Simulation summary

According to WC, a neutral Ga-on-As antisite defect (GaAs) in ordered GaSb0.25As0.75 (P-43m) (32-atom supercell, elemental reference states) (remark: doubtful: it includes the strain energy of another functional's geometry) has a defect formation enthalpy ΔHf of 1.65 eV.
At the DFT-PBE level, a film with its surfaces parallel to the (010) planes of PdAuSn8 (approximately 12 Å thick, indexed in the ordered unit cell, with Bi on the outermost Sn sites) (remark: doubtful) shows a density of states N(E) averaged over approximately EF ± 0.2 eV of 0.600 states/eV per atom.
At the DFT-r2SCAN level, a Ta3Cu(111) slab (Pm-3m) (4.6 Å thick film) (remark: doubtful: it includes the strain energy of another functional's geometry) shows a γ_surf of 2.46 J/m^2.
At the HSE06@PBE level, an isolated sheet of Mo3SSe3Te2 (Cm) (1 monolayer) (remark: doubtful) shows an electron affinity of 3.40 eV.
According to DFT-PBE, a Ge substitutional on As (GeAs) (next to 4 B) in Al4B4Sb5As3 (P3m1) (on 1 of 9 sublattice sites) has a computed electronic gap between occupied and empty levels of 0.000 eV.
At the DFT-PBEsol level, BaSrZrSnO6 (I4/mmm) shows a conduction-band effective mass of 0.32 m_e.
At the DFT-PBEsol level, the (11-20) surface of PbSnSeTe (R3m) (4.4 Å film) shows a VBM depth below vacuum of 4.66 eV.
At the DFT (LDA) level, a Ti3Pb(0001) slab (P6_3/mmc) (7.1 Å thick film) shows a density of states N(E) averaged over approximately EF ± 0.2 eV of 1.916 states/eV per atom.
At the DFT-HSE06 level, a rutile SnO2(100) slab (P4_2/mnm) (11.9 Å thick film) shows a computed band gap of 2.95 eV. Measurements on SnO2 (P42/mnm) find a band gap of 3.6 eV (n-type).
According to DFT-PBEsol, the (11-20) surface of NaNbO3 (R3c) (8.2 Å film) has a γ_surf of 1.05 J/m^2.
According to DFT-r2SCAN, an ordered Mg0.6Zn0.4O(001) slab (Immm) (22.7 Å thick film) has a γ_surf of 1.85 J/m^2.
According to DFT-PBEsol, an Al substitutional on Ga (AlGa) in BeTa3Ga (C2/m) (on 1 of 6 sublattice sites) has a density of states N(E) averaged over approximately EF ± 0.4 eV of 0.521 states/eV per atom.
At the DFT-PBEsol level, Si3CGe2 (I-4m2) shows a lattice parameter a of 3.611 Å and a length of lattice vector c of 15.61 Å.
At the MS2 level, Bi2Se3 (Pnma) (remark: doubtful: it includes the strain energy of another functional's geometry) shows an E_form of -0.35 eV per atom. Experimentally, Bi2Se3 (R-3m) has a formation enthalpy of -139.95 kJ/mol.
According to DFT-PBEsol, a sheet of SnPbO2 has an electron affinity of 2.17 eV.
At the LAK level, a neutral Si-on-Ge antisite defect (SiGe) in Mg2GeSiN4 (Pc) (32-atom supercell, elemental reference states) (remark: doubtful: it includes the strain energy of another functional's geometry) shows a defect formation enthalpy ΔHf of -2.25 eV.
At the DFT (LDA) level, In6Ga6P9Sb2As (Pm) (remark: doubtful: it includes the strain energy of another functional's geometry) shows an E_form of -0.22 eV per atom.
According to r²SCAN+D3(BJ), a Ta2NbWMo2(010) slab (Cmm2) (6.9 Å thick film) (remark: doubtful: it includes the strain energy of another functional's geometry) has a γ_surf of 3.31 J/m^2.
At the DFT-PBEsol level, Al5PAs3Sb (R3m) shows a lattice parameter a of 4.049 Å and a length of lattice vector c of 49.70 Å.
According to DFT-PBEsol, a P substitutional on O (PO) (site 8 of 9) in Pb3Zr2TiO9 (Pm) (11.1% P doping) has a computed largest energy gap near the Fermi level of 0.556 eV and a computed electronic gap between occupied and empty levels of 0.000 eV.
At the HSE06@PBE level, CdF2 (I4/mmm) (under -1.2% of biaxial strain in the (001) plane) shows a computed largest energy gap near the Fermi level of 5.197 eV and a computed electronic gap between occupied and empty levels of 5.197 eV. When unstrained CdF2 (Fm-3m) is measured, the band gap is 8.0 eV (approximate).
At the DFT-PBEsol level, a neutral Zr vacancy defect (VZr) in Mn2ZrTiO6 (R3) (supercell of 40 atoms) shows a mean radial displacement of the defect's first coordination shell (positive outward) of 0.215 Å and a maximum atomic displacement in the host lattice of 0.365 Å.
According to DFT-PBE, an ordered Hf0.5Ti0.5O2(110) slab (I4_1md) (9.4 Å thick film) has an electron affinity of 4.63 eV.
According to DFT (LDA), a NiFe(11-20) slab (P-6m2) (8.6 Å thick film) has a density of states N(E) averaged over approximately EF ± 0.2 eV of 1.145 states/eV per atom and a maximum spin magnetic moment on a single atom of 2.881 Bohr magnetons.
According to DFT-PBEsol, the (100) surface of CoFe (Cmmm) (9.7 Å film) (remark: doubtful) has a net spin moment of 2.27 Bohr magnetons per atom.
According to HSE06@PBE, the (110) surface of zinc-blende CdSe (F-43m) (4.4 Å film) has an electron affinity of 3.62 eV. When CdSe (P63mc) is measured, the electron affinity is 4.95 eV (approximate value).
At the DFT-PBE level, a tr6-CaSi2(11-20) slab (7.8 Å thick film) shows an average nearest-neighbour interatomic distance of 2.530 Å, a film thickness measured between the outermost atomic centers of 6.335 Å and a min. internuclear distance of 2.286 Å.
At the mBJ level, CdZn2O3 (R3) shows a reciprocal of the direction-averaged inverse hole effective mass of 0.960 m_e.
According to DFT-PBE, a neutral N vacancy in rock-salt InN (Fm-3m) (32-atom cell, In-rich) has a defect formation enthalpy ΔHf of 1.57 eV.
According to DFT-HSE06, an antifluorite K2O(110) slab (11.2 Å thick film) has a computed band gap of 1.99 eV.
According to GFN1-xTB (tight binding), a Ga substitutional on Ge (GaGe) in ordered Si0.875Ge0.125 (R3) (on 1 of 4 sublattice sites) has a density of states N(E) averaged over approximately EF ± 0.4 eV of 0.271 states/eV per atom.
At the DFT-r2SCAN level, a N substitutional on C (NC) in Ti3C2Si MAX phase (8.33% N doping) shows a lattice parameter a of 3.063 Å, a length of lattice vector c of 17.68 Å, a mean dopant–neighbour distance over the 6 closest atoms of 2.128 Å and a relative change in mean atomic volume of -0.573 %.